DFT results

GGA-PBEsol gives neutral interstitial C (C(i)) in cubic Ce (Fm-3m) (27-atom supercell, referenced to the pure elements) a formation energy of 0.43 eV.
GGA-PBEsol predicts that monoclinic Cd2 Mg1 Se1 Te2 (Cm) has a volume of 31.7 Å³/atom.